Calculated properties

Crystal & Case & Functional & Shortest bond from adsorbate C to surface Rh [Å] & C-C bond length within the adsorbate [Å] & C-H bond length within the adsorbate [Å] \\
\hline
CCHC adsorbed on Rh(111) precovered with 4.0 CO per nm² & 1.01 nm² cell & rev-vdW-DF2 & 1.93 & 1.45 & 1.10 \\